First-principles data

Compound & Symmetry & Method & Largest atomic magnetic moment [Bohr magnetons] & Volume magnetization μ$_{0M}$ [T] & E(lowest non-FM order) − E(FM) [meV per magnetic atom] \\
\hline
RbFeF$_{4}$ (rubidium iron tetrafluoride) & P4/mmm & r²SCAN+U & 4.03 & 0.00 & -116 \\